Simulation summary

Calculations on rhombohedrally stacked 8-layer MoSe₂ with the layer sequence AbA BcB CaC AbA BcB CaC AbA BcB (stacking listed bottom to top, anions in uppercase) with r2SCAN+rVV10 (remark: not checked against measurements) yield a difference in mean electrostatic potential at the atomic sites (layer 8 minus layer 7, counted from the bottom) of -55.4 mV and a number of electrons transferred per unit area from layer 7 to layer 8 above it of 1.55 ×10¹² cm⁻².